Within r2SCAN meta-GGA, ZrSi$_2$O$_6$ (C2/c, No. 15) is found to have a bulk elastic modulus of 87 GPa.
BaCaSn (Pnma) was studied in r2SCAN meta-GGA, where its magnetic moment equals 0.00 μ_B/atom.